Simulation summary

Q: What does MS2 give for AuMgZn2 [P4/mmm, #123] (remark: doubtful: it includes the strain energy of another functional's geometry)?
A: The enthalpy of formation is -0.24 eV per atom.

Task: estimate the LAK result for HfO6SiSn2 [R3, #146] (remark: doubtful: it includes the strain energy of another functional's geometry).
Answer: enthalpy of formation -2.54 eV per atom

Task: estimate the DFT-r2SCAN result for Ba5CaO2Si2 [Imm2, #44].
Answer: enthalpy of formation -1.42 eV per atom

Task: estimate the DFT-HSE06 result for C2InSZr4 [P-6m2, #187] (remark: doubtful: it includes the strain energy of another functional's geometry).
Answer: enthalpy of formation -1.22 eV per atom

Task: estimate the DFT-r2SCAN result for Be4S3Se [I4mm, #107] (remark: doubtful: it includes the strain energy of another functional's geometry).
Answer: enthalpy of formation -0.98 eV per atom

Q: What does DFT (LDA) give for Cd3Zn3S2Se4 [P3m1]?
A: The enthalpy of formation is -0.63 eV per atom.

Task: estimate the DFT-HSE06 result for NiAsS (nickel arsenide sulfide) [Pmn2_1, #31] (remark: doubtful: it includes the strain energy of another functional's geometry).
Answer: enthalpy of formation -0.35 eV per atom

Task: estimate the DFT-PBEsol result for AlCNb2 [R3m, #160].
Answer: enthalpy of formation -0.58 eV per atom

Q: What does r2SCAN+rVV10+SOC give for Bi2PbS4 [R-3m, #166]?
A: The enthalpy of formation is -0.43 eV per atom.

Q: What does BEEF-vdW give for Mo2PtRh [Pmm2]?
A: The enthalpy of formation is -0.25 eV per atom.

Task: estimate the AM05 result for InLaNa2Te4 [P2/m, #10] (remark: doubtful: it includes the strain energy of another functional's geometry).
Answer: enthalpy of formation -0.89 eV per atom

Q: What does DFT-HSE06 give for Cu2CaGeTe4 [I-42m]?
A: The enthalpy of formation is -0.53 eV per atom.

Task: estimate the vdW-DF result for NbPt2 [I4/mmm, #139].
Answer: enthalpy of formation -0.69 eV per atom

Task: estimate the LAK result for AlCaGaLa [F-43m, #216].
Answer: enthalpy of formation -0.41 eV per atom

Task: estimate the r2SCAN+D3(BJ)-ATM result for Cl6CsIn2K [R3, #146].
Answer: enthalpy of formation -1.73 eV per atom

Q: What does vdW-DF2 give for Au2CuNi [Pmmm, #47]?
A: The enthalpy of formation is 0.03 eV per atom.

Q: What does OFR2 give for Se4Sr [C2/c, #15] (remark: doubtful: it includes the strain energy of another functional's geometry)?
A: The enthalpy of formation is -0.76 eV per atom.

Task: estimate the r2SCAN+D4 result for InGa3As2N2 [Pm].
Answer: enthalpy of formation -0.23 eV per atom

Q: What does DFT-HSE06 give for MoN5Ta2W2 [P3m1, #156]?
A: The enthalpy of formation is -0.55 eV per atom.

Task: estimate the HSE06+D3(BJ) result for ReS3SeSn [P3m1, #156].
Answer: enthalpy of formation -0.26 eV per atom

Task: estimate the DFT-HSE06 result for Sr4SSe3 [P4/mmm].
Answer: enthalpy of formation -2.27 eV per atom

Task: estimate the rMS-RPBEl result for Mg3CdO4 [Imm2] (remark: doubtful: it includes the strain energy of another functional's geometry).
Answer: enthalpy of formation -2.06 eV per atom

Q: What does DFT-r2SCAN give for C4Hf2Lu3Sc [C2, #5]?
A: The enthalpy of formation is -0.68 eV per atom.

Task: estimate the DFT-HSE06 result for AgIn2LiSe4 [I-4, #82].
Answer: enthalpy of formation -0.78 eV per atom